First-principles data

monoclinic ZrTa3Pt2Ge4 (space group #8)
functional: r2SCAN+SOC
remark: doubtful: it includes the strain energy of another functional's geometry
mixing enthalpy with respect to C2/m Zr2PtGe2 and C2/m Ta2PtGe2: 18.02 meV per atom